Computed values

Q: What does MACE-MPA-0+D3(BJ) (machine-learned potential) give for LiH₂N [P-42₁m]?
A: The energy per atom referenced to the I-4 structure is 21.17 meV atom⁻¹.

Q: What does vdW-DF2 give for zinc gallium sulfide (ZnGa₂S₄) [R3m] (remark: doubtful: it includes the strain energy of another functional's geometry)?
A: The energy per atom referenced to the I-4 structure is 168.2 meV atom⁻¹.

Task: estimate the r2SCAN+D3(BJ) result for defect stannite ZnIn2Se4 [I-42m] (remark: doubtful: it includes the strain energy of another functional's geometry).
Answer: energy per atom referenced to the I-4 structure 0.51 meV atom⁻¹

Task: estimate the r2SCAN result for stannite AZTS.
Answer: energy per atom referenced to the I-4 structure 19.58 meV atom⁻¹